Compound	Case	Functional	Wiberg bond order of the Au–S bond to the ligand	Au–O(water) Wiberg bond order
aqueous [Au(CH4N2S)(H2O)]⁺	linear, singlet, ligand bound by 1 S; ligand, in any protonation state: thiourea	ωB97M-V/SMD//B3LYP-D4 with no outer waters	0.60	0.23